Relaxed structures from a DFT study of an O vacancy near the interface of HfO2/SiO2 on Si(001)

They can include metastable forms and reference structures, such as a clean host or a free molecule. Learned potentials proposed many of the starting structures, and made any amorphous part.

A periodic cell (H4Hf33O129Si122), relaxed in r2SCAN:
288
Lattice="10.8885 0 0 0 10.8885 0 1.0762 -0.3654 37.9438" pbc="T T T"
O 2.861 2.775 0.116
Si 4.034 3.91 0.232
O 8.327 8.141 0.179
Si 2.021 7.095 0.349
Si 9.471 9.296 0.254
Si 1.609 1.761 0.371
Si 4.125 9.429 0.406
Si 7.2 7.008 0.482
Si 7.524 1.82 0.552
Si 9.188 3.606 0.592
Si 0.255 8.179 1.525
Si 2.839 0.09 1.59
Si 5.676 2.82 1.606
Si 8.495 0.048 1.706
Si 3.036 5.499 1.691
Si 5.643 8.231 1.737
Si 0.118 2.786 1.82
Si 8.312 5.415 1.776
Si 4.285 1.417 2.948
Si 1.571 4.186 3.042
Si 9.794 6.822 2.977
Si 1.544 9.564 2.978
Si 7.046 9.604 3.039
Si 6.93 4.128 3.131
Si 4.348 6.832 3.111
Si 9.801 1.325 3.175
Si 5.637 0.062 4.365
Si 8.357 2.733 4.418
Si 2.939 2.769 4.354
Si 0.223 5.513 4.418
Si 2.92 8.218 4.37
Si 8.416 8.192 4.355
Si 0.269 -0.025 4.477
Si 5.652 5.49 4.513
Si 4.295 9.571 5.747
Si 1.619 1.399 5.771
Si 6.992 1.39 5.766
Si 4.26 4.106 5.787
Si 9.741 4.116 5.757
Si 1.576 6.87 5.765
Si 7.066 6.859 5.787
Si 9.747 9.524 5.782
Si 2.96 0.042 7.147
Si 8.37 0.02 7.101
Si 0.222 2.751 7.117
Si 5.645 2.754 7.126
Si 2.917 5.495 7.121
Si 8.401 5.472 7.149
Si 5.67 8.214 7.122
Si 0.214 8.181 7.151
Si 4.324 1.4 8.514
Si 9.726 1.382 8.466
Si 1.57 4.136 8.48
Si 7.008 4.104 8.489
Si 4.303 6.831 8.481
Si 9.752 6.828 8.527
Si 1.579 9.55 8.489
Si 7.037 9.567 8.493
Si 11.064 -0.002 9.822
Si 8.355 2.726 9.845
Si 2.962 2.803 9.828
Si 5.701 0.042 9.862
Si 5.655 5.466 9.855
Si 11.105 5.461 9.877
Si 2.958 8.199 9.85
Si 8.375 8.195 9.871
Si 1.57 1.398 11.069
Si 9.692 4.101 11.192
Si 1.592 6.837 11.214
Si 6.997 6.832 11.221
Si 4.362 9.552 11.195
Si 7.035 1.375 11.283
Si 4.324 4.122 11.268
Si 9.713 9.553 11.263
Si 2.974 0.102 12.401
Si 11.068 2.671 12.432
Si 2.97 5.529 12.605
Si 8.346 5.474 12.577
Si 5.687 8.195 12.633
Si 11.115 8.187 12.578
Si 8.336 -0.024 12.695
Si 5.684 2.744 12.656
Si 1.535 4.054 13.716
Si 1.677 9.62 13.746
Si 4.286 1.325 13.934
Si 9.794 1.337 13.928
Si 9.74 6.827 13.938
Si 7.021 4.13 14.034
Si 4.262 6.928 14.052
Si 7.009 9.496 14.16
Si 2.628 2.527 15.072
Si 10.943 5.192 15.081
Si 0.564 0.192 15.167
Si 8.735 2.974 15.197
Si 3.285 8.783 15.223
Si 5.1 10.413 15.245
Si 5.856 5.772 15.321
Si 8.246 7.856 15.467
O 1.573 1.399 15.618
O 9.85 4.092 15.689
O 7.062 6.777 15.773
H 0.844 5.818 16.165
O 3.056 3.341 16.413
O 8.187 2.188 16.523
H 5.372 -0.041 16.646
O 11.202 10.252 16.567
O 5.123 5.409 16.732
O 2.493 8.655 16.688
O 8.914 8.106 16.958
Si 1.287 9.365 17.537
O 6.467 3.531 17.897
Si 7.86 2.711 18.02
Si 2.588 3.388 17.962
O 10.029 5.919 17.998
O 1.064 3.982 18.084
Si 5.315 4.641 18.132
Si 9.789 7.511 18.199
O 11.23 8.249 18.229
O 9.218 3.478 18.512
O 2.679 1.903 18.573
O 3.824 4.216 18.645
Si 10.497 4.5 18.653
O 1.968 10.264 18.697
O 7.461 1.495 18.983
O 5.956 5.555 19.307
Si 2.071 0.764 19.528
O 9.011 7.754 19.633
O 0.567 1.281 19.892
O 6.67 10.067 20.001
O 10.724 4.75 20.225
Si 7.535 0.543 20.274
O 9.131 0.259 20.472
Si 6.389 5.173 20.823
O 2.936 0.579 20.876
Si 10.403 1.035 21.069
O 7.833 4.516 21.101
Si 9.2 7.994 21.23
Hf 5.995 8.786 21.321
O 5.281 4.142 21.45
O 6.386 6.653 21.514
O 10.369 8.954 21.606
O 7.065 1.208 21.661
O 3.252 5.74 21.686
Hf 9.726 4.47 21.838
O 10.049 2.42 21.916
O 4.144 8.212 21.919
O 9.323 6.58 22.076
O 7.856 8.568 22.059
O 2.842 3.125 22.176
Si 3.884 4.343 22.206
O 1.544 7.671 22.182
O 11.078 0.285 22.342
Si 3.009 7.162 22.4
O 5.401 10.254 22.594
Hf 3.139 1.022 22.794
Hf 0.696 9.223 23.144
O 11.303 4.812 23.166
Hf 7.584 6.643 23.34
O 2.586 9.938 23.291
Hf 6.578 0.829 23.55
O 4.898 1.936 23.587
O 1.602 1.805 23.773
O 6.462 5.018 23.805
O 3.836 4.571 23.868
Hf 10.44 1.537 23.967
O 8.411 1.967 24.001
O 8.861 4.873 23.951
O 5.877 7.612 24.044
O 3.347 7.173 24.081
Hf 4.435 9.176 24.137
Hf 1.841 3.817 24.205
Hf 10.439 6.036 24.746
O 11.49 7.816 24.691
O 10.63 10.586 24.722
O 8.749 7.465 24.78
O 6.199 10.138 24.926
Hf 7.498 3.6 24.977
Hf 5.031 5.91 24.989
O 3.695 0.326 25.058
O 11 3.068 25.272
O 6.578 1.663 25.544
O 1.384 5.466 25.506
Hf 4.539 2.19 25.721
O 5.598 4.005 25.893
O 2.716 3.014 25.959
O 3.719 8.747 26.05
Hf 2.172 7.281 26.068
O 6.703 6.287 26.294
O 8.588 9.784 26.535
O 3.787 5.958 26.579
O 9.79 6.001 26.61
Hf 6.779 -0.251 26.793
Hf 8.304 7.602 26.774
Hf 10.515 10.419 26.774
O 1.446 0.765 26.854
O 8.001 3.778 26.86
O 1.275 9.092 26.882
Hf 3.009 10.461 26.9
O 9.914 1.454 27.013
Hf 0.941 2.715 27.192
O 4.695 0.862 27.327
O 6.522 8.767 27.554
Hf 6.51 4.935 27.84
O 9.977 7.927 28.028
O 7.248 1.18 28.173
O 10.371 3.939 28.184
O 1.996 6.871 28.152
Hf 8.866 2.523 28.331
O 4.903 3.665 28.358
O 2.197 3.789 28.443
O 8.008 6.201 28.532
Hf 3.404 5.395 28.567
Hf 9.941 5.865 28.755
O 10.57 10.311 28.834
O 5.23 6.353 28.887
O 2.74 9.702 28.87
Hf 0.824 8.512 28.99
Hf 5.607 1.952 29.183
O 11.717 1.889 29.291
O 7.303 3.558 29.344
Hf 5.795 8.281 29.375
O 5.455 10.422 29.546
O 3.727 1.469 29.802
O 11.072 6.923 30.126
O 9.191 1.91 30.238
Hf 2.302 2.814 30.288
O 7.383 8.202 30.399
Hf 3.698 10.376 30.441
Hf 10.748 0.493 30.53
O 3.241 4.771 30.564
O 9.591 4.667 30.775
O 4.424 8.489 30.897
O 11.687 9.372 30.88
O 5.844 2.566 31.162
Hf 7.866 3.354 31.349
O 1.679 0.92 31.461
O 1.167 3.78 31.74
Si 10.63 4.538 32.006
O 7.056 5.066 32.035
Si 7.662 8.486 31.963
Hf 11.082 7.924 32.149
O 2.407 7.338 32.229
O 9.799 0.136 32.264
O 9.109 7.905 32.264
O 7.402 10.044 32.262
O 3.457 2.24 32.4
Hf 2.574 5.364 32.442
O 7.804 1.835 32.619
O 11.272 5.888 32.627
O 3.355 10.242 32.582
Si 5.225 1.958 32.677
Si 2.626 0.839 32.805
O 6.442 7.706 32.806
Si 8.334 0.336 32.905
O 4.678 6.085 32.917
Hf 4.064 8.153 32.962
O 9.824 3.641 33.109
Si 6.336 6.026 33.084
O 5.419 3.304 33.77
O 11.185 8.775 33.93
O 1.892 0.908 34.217
O 2.499 5.258 34.389
O 8.18 0.137 34.519
O 7.151 5.902 34.494
Si 10 3.496 34.765
O 3.378 7.722 34.773
O 11.529 2.977 35.122
O 9.24 7.513 35.235
O 8.823 2.538 35.276
O 3.493 2.585 35.337
Si 5.114 2.885 35.327
O 9.6 4.966 35.3
Si 1.967 2.012 35.42
Si 2.444 6.517 35.411
Si 10.742 8.173 35.354
Si 8.45 6.114 35.468
Si 7.808 1.301 35.578
O 6.219 1.687 35.608
O 11.809 6.998 35.678
O 5.396 3.913 36.579
O 10.817 9.244 36.6
O 1.882 1.266 36.863
O 2.881 5.961 36.871
O 7.822 6.059 36.965
O 8.195 0.782 37.05
H 5.86 9.633 37.143
H 10.749 3.674 37.211
O 4.118 7.932 37.862

A periodic cell (H4Hf33O129Si122, charge +2), relaxed in HSE06:
288
Lattice="10.8885 0 0 0 10.8885 0 1.0762 -0.3654 37.9438" pbc="T T T"
O 2.894 2.729 0.095
O 8.326 8.096 0.162
Si 4.048 3.869 0.32
Si 9.466 9.25 0.271
Si 1.643 1.731 0.433
Si 2.015 7.066 0.381
Si 4.114 9.388 0.421
Si 7.208 6.969 0.51
Si 7.503 1.804 0.644
Si 9.175 3.568 0.632
Si 2.853 0.053 1.627
Si 0.251 8.15 1.55
Si 8.494 0.004 1.722
Si 5.674 2.799 1.7
Si 3.029 5.475 1.727
Si 5.641 8.196 1.744
Si 0.126 2.765 1.84
Si 8.318 5.39 1.81
Si 4.276 1.383 2.999
Si 9.795 6.798 3.003
Si 1.539 9.539 3.001
Si 1.565 4.163 3.073
Si 4.354 6.809 3.132
Si 7.04 9.569 3.053
Si 9.803 1.295 3.183
Si 6.938 4.122 3.181
Si 5.643 0.031 4.388
Si 2.931 2.747 4.382
Si 8.367 2.709 4.431
Si 0.223 5.495 4.442
Si 2.923 8.197 4.382
Si 8.413 8.169 4.371
Si 5.652 5.48 4.546
Si 0.268 10.843 4.493
Si 1.613 1.379 5.789
Si 6.996 1.37 5.775
Si 4.258 4.088 5.801
Si 9.743 4.095 5.77
Si 7.068 6.846 5.808
Si 1.58 6.853 5.776
Si 4.294 9.548 5.76
Si 9.744 9.504 5.79
Si 8.374 0.005 7.105
Si 0.222 2.735 7.127
Si 5.648 2.736 7.127
Si 2.919 5.481 7.128
Si 5.671 8.201 7.133
Si 2.962 0.025 7.152
Si 8.403 5.454 7.156
Si 0.216 8.166 7.153
Si 4.326 1.386 8.512
Si 9.725 1.369 8.466
Si 1.571 4.124 8.48
Si 7.008 4.089 8.486
Si 4.303 6.818 8.482
Si 9.755 6.815 8.524
Si 1.58 9.536 8.487
Si 7.038 9.557 8.492
Si 11.066 -0.014 9.813
Si 8.355 2.715 9.837
Si 2.966 2.794 9.819
Si 5.657 5.453 9.845
Si 2.96 8.189 9.844
Si 5.705 0.033 9.855
Si 11.11 5.452 9.869
Si 8.378 8.187 9.859
Si 1.573 1.388 11.051
Si 9.694 4.095 11.173
Si 1.595 6.83 11.202
Si 6.998 6.828 11.198
Si 4.365 9.543 11.181
Si 9.715 9.546 11.249
Si 7.036 1.366 11.271
Si 4.326 4.113 11.253
Si 2.98 0.098 12.377
Si 11.068 2.663 12.405
Si 8.353 5.479 12.544
Si 5.685 2.738 12.634
Si 2.976 5.524 12.583
Si 5.692 8.188 12.611
Si 11.118 8.183 12.558
Si 8.339 -0.031 12.676
Si 1.535 4.05 13.68
Si 1.682 9.617 13.717
Si 4.29 1.321 13.908
Si 9.795 1.335 13.902
Si 9.738 6.829 13.912
Si 7.028 4.137 13.986
Si 4.268 6.922 14.026
Si 7.01 9.489 14.131
Si 2.627 2.524 15.03
Si 10.941 5.19 15.039
Si 0.573 0.197 15.128
Si 8.736 2.988 15.147
Si 3.295 8.779 15.183
Si 5.103 10.406 15.21
Si 5.874 5.771 15.28
Si 8.242 7.859 15.44
O 1.577 1.402 15.587
O 9.849 4.096 15.657
O 7.067 6.777 15.756
H 0.834 5.81 16.132
O 3.05 3.35 16.372
O 8.16 2.228 16.48
O 11.213 10.256 16.531
H 5.374 -0.059 16.614
O 5.156 5.374 16.694
O 2.506 8.654 16.656
O 8.905 8.118 16.942
Si 1.297 9.364 17.483
Si 2.582 3.409 17.908
Si 7.868 2.721 17.979
O 6.46 3.514 17.964
O 10.027 5.942 17.985
O 1.064 4.006 18.057
Si 5.31 4.637 18.1
Si 9.799 7.534 18.162
O 11.238 8.264 18.199
O 2.652 1.928 18.533
O 9.216 3.497 18.485
O 3.816 4.224 18.61
Si 10.496 4.515 18.599
O 1.971 10.264 18.657
O 7.533 1.475 18.934
O 5.928 5.574 19.284
Si 2.047 0.773 19.45
O 9.053 7.776 19.628
O 11.43 1.264 19.851
O 6.668 10.081 19.972
Si 7.535 0.553 20.232
O 10.709 4.746 20.186
O 9.113 0.242 20.522
O 2.909 0.616 20.815
Si 6.359 5.183 20.786
Si 10.401 1.034 21.038
O 7.805 4.557 21.114
Si 9.201 7.998 21.218
Hf 5.986 8.779 21.248
O 5.264 4.151 21.433
O 6.331 6.649 21.509
O 7.029 1.242 21.603
O 3.242 5.777 21.691
O 10.325 8.965 21.696
Hf 9.712 4.482 21.775
O 10.046 2.42 21.895
O 4.15 8.241 21.971
O 7.823 8.534 22.015
O 9.325 6.583 22.077
O 2.81 3.179 22.156
Si 3.875 4.375 22.18
O 1.549 7.714 22.202
O 11.107 0.309 22.32
Si 3.007 7.191 22.412
O 5.452 10.224 22.566
Hf 3.078 1.059 22.702
O 11.271 4.842 23.136
Hf 0.71 9.264 23.151
Hf 7.557 6.631 23.292
O 2.614 9.995 23.289
Hf 6.554 0.851 23.471
O 4.836 1.901 23.546
O 1.582 1.855 23.744
O 3.838 4.579 23.849
O 6.447 5.015 23.829
Hf 10.429 1.563 23.908
O 8.395 1.98 23.987
O 8.842 4.888 23.954
Hf 1.83 3.861 24.141
O 3.333 7.185 24.095
O 5.868 7.595 24.072
Hf 4.452 9.182 24.11
Hf 10.427 6.082 24.677
O 11.48 7.871 24.711
O 10.661 10.645 24.747
O 8.716 7.47 24.753
O 6.193 10.167 24.895
Hf 7.498 3.616 24.973
Hf 5.02 5.914 24.993
O 3.674 0.348 25.14
O 10.976 3.096 25.227
O 6.54 1.692 25.492
O 1.356 5.5 25.463
Hf 4.507 2.204 25.661
O 2.685 3.049 25.908
O 5.593 4.025 25.929
O 3.694 8.768 26.046
Hf 2.154 7.309 26.058
O 6.683 6.327 26.328
O 8.607 9.808 26.511
O 3.752 5.969 26.584
O 9.791 6.049 26.573
Hf 6.822 -0.195 26.717
Hf 8.3 7.625 26.732
Hf 10.533 10.443 26.785
O 7.987 3.771 26.881
O 1.288 9.142 26.926
Hf 3.021 10.484 26.918
O 1.454 0.81 26.952
O 9.933 1.484 27.018
Hf 0.91 2.755 27.07
O 4.686 0.946 27.362
O 6.496 8.88 27.559
Hf 6.524 4.966 27.842
O 10.006 7.981 27.987
O 7.233 1.225 28.152
O 10.376 3.947 28.166
O 1.96 6.882 28.157
Hf 8.873 2.532 28.325
O 4.924 3.719 28.426
O 2.168 3.785 28.394
Hf 3.404 5.423 28.543
O 8.048 6.229 28.512
Hf 9.979 5.912 28.663
O 5.206 6.409 28.878
O 2.729 9.735 28.937
O 10.557 10.363 28.901
Hf 11.698 8.554 29.011
Hf 5.553 1.922 29.135
O 7.379 3.643 29.381
Hf 5.76 8.343 29.358
O 11.611 1.891 29.483
O 5.413 10.53 29.659
O 3.702 1.536 29.869
O 11.037 6.961 30.117
Hf 2.258 2.864 30.192
O 9.086 1.861 30.28
O 7.346 8.215 30.387
Hf 3.64 10.392 30.522
Hf 10.756 0.47 30.633
O 3.182 4.749 30.555
O 9.679 4.565 30.805
O 4.417 8.498 30.882
O 11.633 9.409 30.959
O 5.85 2.642 31.149
Hf 7.987 3.363 31.264
O 1.991 0.884 31.617
O 1.245 3.661 31.847
Si 7.635 8.399 31.953
Si 10.686 4.415 32.059
O 7.118 4.958 32.09
O 2.406 7.269 32.216
O 9.102 7.886 32.234
Hf 11.083 7.854 32.166
O 9.614 0.328 32.335
O 7.306 9.935 32.348
Hf 2.57 5.329 32.471
O 11.28 5.799 32.625
Si 5.656 2.188 32.697
O 3.351 9.924 32.713
O 4.323 1.272 32.774
O 7.263 1.649 32.756
O 6.436 7.581 32.778
O 4.704 5.929 32.899
Si 8.177 0.232 33.015
Si 2.837 0.55 32.989
Hf 4.115 8.008 32.962
O 9.809 3.491 33.093
Si 6.355 5.917 33.114
O 5.458 3.328 33.84
O 11.135 8.732 33.921
O 2.02 0.828 34.302
O 2.506 5.196 34.403
O 7.149 5.836 34.522
O 8.081 0.041 34.609
Si 9.974 3.38 34.782
O 3.441 7.61 34.762
O 11.501 2.849 35.106
O 8.758 2.432 35.211
O 9.261 7.415 35.219
O 3.47 2.627 35.308
O 9.579 4.859 35.262
Si 5.081 2.866 35.418
Si 2.469 6.455 35.437
Si 10.741 8.12 35.367
O 6.132 1.595 35.502
Si 1.977 1.968 35.479
Si 8.46 6.036 35.499
Si 7.736 1.242 35.649
O 11.838 6.964 35.627
O 5.454 3.85 36.639
O 10.813 9.186 36.599
O 1.922 1.239 36.904
O 2.874 5.92 36.896
O 7.854 5.982 36.986
O 8.081 0.817 37.128
H 5.832 9.592 37.145
H 10.661 3.597 37.209
O 4.101 7.901 37.868

A periodic cell (H4Hf33O129Si122, charge +1, net moment 1 μB), relaxed in HSE06:
288
Lattice="10.8885 0 0 0 10.8885 0 1.0762 -0.3654 37.9438" pbc="T T T"
O 2.875 2.753 0.129
O 8.335 8.124 0.18
Si 4.041 3.887 0.298
Si 9.476 9.277 0.267
Si 1.627 1.742 0.415
Si 2.025 7.091 0.371
Si 4.126 9.419 0.43
Si 7.206 6.999 0.494
Si 7.519 1.808 0.608
Si 9.179 3.586 0.631
Si 0.256 8.168 1.544
Si 2.848 0.075 1.625
Si 8.501 0.025 1.725
Si 5.678 2.805 1.662
Si 3.031 5.492 1.716
Si 5.647 8.217 1.748
Si 0.122 2.775 1.84
Si 8.311 5.408 1.795
Si 4.283 1.402 2.985
Si 9.794 6.812 2.992
Si 1.543 9.553 2.998
Si 1.569 4.177 3.062
Si 4.354 6.822 3.126
Si 7.047 9.588 3.054
Si 9.805 1.31 3.187
Si 6.935 4.127 3.159
Si 5.642 0.047 4.382
Si 8.363 2.724 4.426
Si 2.936 2.762 4.373
Si 0.222 5.506 4.432
Si 2.924 8.209 4.38
Si 8.417 8.181 4.368
Si 0.27 -0.035 4.493
Si 5.652 5.485 4.533
Si 1.618 1.392 5.783
Si 6.995 1.383 5.772
Si 4.259 4.1 5.798
Si 9.743 4.107 5.765
Si 1.578 6.863 5.771
Si 7.068 6.853 5.799
Si 9.746 9.515 5.79
Si 4.296 9.561 5.756
Si 8.372 0.015 7.102
Si 0.222 2.745 7.121
Si 5.647 2.746 7.127
Si 2.918 5.491 7.124
Si 5.671 8.208 7.127
Si 2.962 0.035 7.15
Si 8.402 5.464 7.153
Si 0.216 8.175 7.153
Si 4.326 1.395 8.512
Si 9.726 1.378 8.464
Si 1.57 4.132 8.478
Si 7.008 4.098 8.485
Si 4.303 6.827 8.479
Si 9.754 6.822 8.524
Si 1.58 9.544 8.486
Si 7.037 9.564 8.49
Si 11.065 -0.006 9.813
Si 8.355 2.722 9.837
Si 2.964 2.801 9.819
Si 5.656 5.461 9.845
Si 2.96 8.197 9.844
Si 5.703 0.039 9.855
Si 11.108 5.458 9.87
Si 8.376 8.193 9.86
Si 1.571 1.395 11.053
Si 9.693 4.1 11.177
Si 1.594 6.836 11.202
Si 6.996 6.832 11.202
Si 4.364 9.549 11.184
Si 9.714 9.551 11.249
Si 7.035 1.372 11.272
Si 4.324 4.12 11.255
Si 2.977 0.102 12.381
Si 11.068 2.668 12.41
Si 5.683 2.743 12.637
Si 2.974 5.53 12.587
Si 8.348 5.48 12.55
Si 5.69 8.192 12.615
Si 11.116 8.187 12.559
Si 8.337 -0.027 12.677
Si 1.535 4.054 13.686
Si 1.679 9.62 13.721
Si 4.287 1.325 13.911
Si 9.793 1.337 13.905
Si 9.737 6.831 13.913
Si 7.023 4.138 13.997
Si 4.266 6.928 14.033
Si 7.01 9.492 14.135
Si 2.626 2.528 15.04
Si 10.938 5.191 15.044
Si 0.569 0.197 15.135
Si 8.732 2.984 15.157
Si 3.291 8.785 15.191
Si 5.102 10.41 15.212
Si 5.867 5.773 15.293
Si 8.244 7.859 15.445
O 1.572 1.403 15.583
O 9.845 4.096 15.651
O 7.065 6.78 15.752
H 0.831 5.811 16.136
O 3.043 3.344 16.385
O 8.169 2.215 16.487
O 11.212 10.26 16.538
H 5.375 -0.052 16.615
O 5.149 5.389 16.706
O 2.504 8.665 16.662
O 8.911 8.111 16.94
Si 1.296 9.372 17.499
Si 2.58 3.401 17.927
O 6.459 3.516 17.929
Si 7.864 2.718 17.987
O 10.036 5.938 17.989
O 1.062 4.001 18.069
Si 5.312 4.636 18.109
Si 9.798 7.528 18.172
O 11.236 8.264 18.2
O 9.213 3.497 18.481
O 2.656 1.921 18.551
O 3.818 4.221 18.614
Si 10.494 4.512 18.621
O 1.971 10.27 18.669
O 7.51 1.483 18.945
O 5.938 5.556 19.294
Si 2.054 0.772 19.486
O 9.039 7.771 19.622
O 11.436 1.267 19.869
O 6.667 10.078 19.974
Si 7.533 0.55 20.242
O 10.703 4.741 20.202
O 9.117 0.25 20.499
O 2.915 0.606 20.843
Si 6.363 5.176 20.805
Si 10.398 1.033 21.052
O 7.807 4.538 21.117
Si 9.196 7.994 21.217
Hf 5.986 8.784 21.268
O 5.26 4.152 21.447
O 6.346 6.651 21.507
O 7.038 1.228 21.617
O 3.239 5.762 21.694
O 10.337 8.957 21.658
Hf 9.71 4.475 21.807
O 10.044 2.418 21.904
O 4.148 8.228 21.949
O 7.831 8.545 22.022
O 9.315 6.58 22.068
O 2.817 3.159 22.175
Si 3.87 4.364 22.201
O 1.548 7.702 22.184
O 11.088 0.298 22.33
Si 3.004 7.181 22.406
O 5.433 10.235 22.57
Hf 3.097 1.046 22.747
Hf 0.699 9.246 23.145
O 11.271 4.821 23.159
Hf 7.562 6.637 23.309
O 2.597 9.97 23.284
Hf 6.56 0.848 23.496
O 4.859 1.918 23.557
O 1.582 1.836 23.758
O 6.449 5.02 23.826
Hf 10.429 1.556 23.935
O 3.829 4.578 23.865
O 8.841 4.882 23.949
O 8.395 1.982 23.99
O 3.334 7.182 24.085
O 5.868 7.6 24.064
Hf 4.444 9.18 24.112
Hf 1.826 3.842 24.186
Hf 10.42 6.058 24.714
O 11.474 7.841 24.692
O 10.634 10.622 24.729
O 8.718 7.459 24.767
O 6.192 10.161 24.897
Hf 7.49 3.612 24.982
Hf 5.022 5.913 24.998
O 3.677 0.343 25.088
O 10.983 3.076 25.261
O 6.551 1.685 25.506
O 1.358 5.488 25.484
Hf 4.515 2.199 25.682
O 2.692 3.03 25.942
O 5.586 4.016 25.916
O 3.697 8.764 26.032
Hf 2.155 7.301 26.055
O 6.681 6.309 26.328
O 8.592 9.788 26.519
O 3.76 5.973 26.58
O 9.774 6.027 26.594
Hf 6.801 -0.216 26.739
Hf 8.293 7.609 26.756
Hf 10.518 10.436 26.775
O 1.44 0.784 26.894
O 7.975 3.778 26.881
O 1.271 9.117 26.89
Hf 3.008 10.476 26.891
O 9.912 1.469 27.026
Hf 0.914 2.73 27.148
O 4.688 0.909 27.334
O 6.492 8.845 27.561
Hf 6.51 4.952 27.859
O 9.983 7.947 28.01
O 1.971 6.882 28.145
O 7.23 1.198 28.159
O 10.356 3.948 28.177
Hf 8.855 2.531 28.335
O 4.902 3.705 28.408
O 2.169 3.807 28.424
O 8.023 6.21 28.538
Hf 3.401 5.421 28.55
Hf 9.955 5.891 28.711
O 5.208 6.402 28.888
O 2.736 9.706 28.876
O 10.57 10.333 28.857
Hf 11.703 8.53 28.988
Hf 5.575 1.932 29.16
O 11.67 1.911 29.352
O 7.312 3.573 29.377
Hf 5.759 8.339 29.368
O 5.405 10.505 29.615
O 3.69 1.51 29.816
O 11.054 6.944 30.119
Hf 2.275 2.857 30.233
O 9.152 1.899 30.258
O 7.35 8.262 30.387
Hf 3.629 10.402 30.462
Hf 10.762 0.494 30.564
O 3.205 4.776 30.559
O 9.651 4.602 30.819
O 4.397 8.524 30.892
O 11.679 9.387 30.903
O 5.851 2.547 31.169
Hf 7.934 3.354 31.329
O 1.767 0.884 31.505
O 1.234 3.719 31.821
Si 7.657 8.502 31.947
O 7.079 5.03 32.046
Si 10.682 4.474 32.053
Hf 11.085 7.902 32.149
O 2.421 7.347 32.242
O 9.111 7.938 32.225
O 9.752 0.243 32.289
O 7.378 10.05 32.297
O 3.722 1.963 32.541
Hf 2.589 5.386 32.455
O 11.302 5.856 32.615
O 7.618 1.823 32.667
Si 5.422 2.08 32.706
O 3.459 10.208 32.653
O 6.455 7.692 32.783
Si 8.291 0.351 32.943
Si 2.668 0.752 32.876
O 4.711 6.06 32.903
Hf 4.107 8.129 32.967
O 9.853 3.577 33.138
Si 6.369 6.015 33.081
O 5.481 3.298 33.844
O 11.169 8.767 33.919
O 1.902 0.88 34.254
O 2.539 5.26 34.392
O 8.164 0.132 34.547
O 7.176 5.905 34.486
Si 10.009 3.459 34.808
O 3.428 7.707 34.769
O 11.537 2.94 35.157
O 9.27 7.484 35.226
O 8.812 2.513 35.289
O 3.503 2.569 35.34
O 9.602 4.937 35.298
Si 5.116 2.861 35.405
Si 2.481 6.517 35.421
Si 10.759 8.165 35.358
Si 1.978 1.984 35.464
Si 8.468 6.1 35.482
Si 7.801 1.283 35.625
O 6.197 1.631 35.594
O 11.846 7.003 35.643
O 5.427 3.876 36.633
O 10.829 9.221 36.607
O 1.914 1.238 36.892
O 2.895 5.968 36.88
O 7.837 6.05 36.967
O 8.171 0.79 37.095
H 10.701 3.635 37.23
H 5.85 9.625 37.162
O 4.115 7.93 37.885
